Computed values

According to ωB97M-V//r²SCAN+rVV10, bis(ethylcyclopentadienyl)ruthenium adsorbed on a full inhibitor layer of dichlorodimethylsilane (bound by SiMe2Cl2 + H* → SiC2H6Cl* + HCl; 2.6 per nm²), less one molecule per cell, on amorphous Si3N4 with 4.3 NH2 and 4.3 NH per nm² (1.16 nm² cell) (remark: not checked against measurements; one patch of a glass that a learned potential made; the slab has a lower form) has an adsorption energy for molecular (undissociated) adsorption, negative if favorable of -1.08 eV.

According to r²SCAN+rVV10, C6H6 adsorbed on bare W(110) surface (supercell area of 1.13 nm²) has an adsorption energy for molecular (undissociated) adsorption, negative if favorable of -2.93 eV.

According to r²SCAN+rVV10, bis(cyclopentadienyl)ruthenium adsorbed on a full inhibitor layer of aniline (bound by aniline → C6H6N* + ½ H2; 1.9 per nm²) on bare Ru(0001) surface (supercell area of 1.57 nm²) (remark: not checked against measurements) has an adsorption energy for molecular (undissociated) adsorption, negative if favorable of -0.93 eV.

At the optB88-vdW//r²SCAN+rVV10 level, MoOCl4 adsorbed on a full inhibitor layer of butylphosphonic acid (bound by BuPO3H2 → PC4H10O3* + ½ H2; 5.6 per nm²), less one molecule per cell, on bare TiN(100) surface (supercell area of 1.78 nm²) (remark: not checked against measurements; the adsorbed precursor is ionized, so this holds only at about one per cell) shows an adsorption energy for molecular (undissociated) adsorption, negative if favorable of -1.80 eV.